Calculated properties

crystal  symmetry  system  method  remark  result  experimental value
Ni2Te3O9  P63/m  -  PBE+U  -  largest on-site spin moment 1.620 μ_B  -
cubic gallium monophosphide  -  -  PBE0  -  calculated band-gap energy 2.98 eV  band gap = 2.24 eV (300 K)
CaAl2Ge2  P-3m1  -  DFT-PBEsol  -  mean density of states in a window of roughly ±0.2 eV centred on EF 0.123 states/eV per atom; ħω_p (directional average) 2.066 eV; Drude ħω_p (ab-plane component) 2.281 eV; intraband plasma energy for polarisation parallel to the c axis 1.548 eV; product of resistivity and electron mean free path, averaged over directions 62.15 10⁻¹⁶ Ω m²; product of resistivity and electron mean free path in the ab plane 53.19 10⁻¹⁶ Ω m²  -
Al2SSe  P-6m2  P-6m2 ordering, 0% unlike pairs  DFT-HSE06  doubtful: it includes the strain energy of another functional's geometry  total energy minus that of the P-6m2 configuration in which 33% of pairs are unlike -0.050 meV atom⁻¹  -